First-principles data

- strontium chromium fluoride (SrCrF4) (I4/mcm): r2SCAN+U average second-order on-site IFC of Sr atoms 139 N/m, average second-order on-site IFC of Cr atoms 251 N/m, average second-order on-site IFC of F atoms 100 N/m
- dimolybdenum nitride (Mo2N) (P6_3/mmc): DFT-r2SCAN average second-order on-site IFC of Mo atoms 266 N/m, average second-order on-site IFC of N atoms 210 N/m
- intermetallic LaMgPd (P-62m): DFT-r2SCAN average second-order on-site IFC of La atoms 68 N/m, average second-order on-site IFC of Mg atoms 63 N/m, average second-order on-site IFC of Pd atoms 44 N/m
- calcium rhodium boride (CaRh2B2) (Fddd): DFT-r2SCAN average second-order on-site IFC of Ca atoms 68 N/m, average second-order on-site IFC of Rh atoms 281 N/m, average second-order on-site IFC of B atoms 178 N/m
- lithiophilite (LMP): r2SCAN+U average second-order on-site IFC of Li atoms 47 N/m, average second-order on-site IFC of Mn atoms 143 N/m, average second-order on-site IFC of P atoms 1011 N/m, average second-order on-site IFC of O atoms 325 N/m
- CsSi(P2O7)F (P2_1): DFT-r2SCAN average second-order on-site IFC of Cs atoms 30 N/m, average second-order on-site IFC of Si atoms 511 N/m, average second-order on-site IFC of P atoms 1060 N/m, average second-order on-site IFC of O atoms 409 N/m, average second-order on-site IFC of F atoms 186 N/m
- SrAl2GeO6 (C2/c): DFT-r2SCAN average second-order on-site IFC of Sr atoms 105 N/m, average second-order on-site IFC of Al atoms 455 N/m, average second-order on-site IFC of Ge atoms 633 N/m, average second-order on-site IFC of O atoms 286 N/m
- ZnInAlSe4 (I-4): r2SCAN+rVV10 average second-order on-site IFC of Zn atoms 97 N/m, average second-order on-site IFC of In atoms 146 N/m, average second-order on-site IFC of Al atoms 174 N/m, average second-order on-site IFC of Se atoms 132 N/m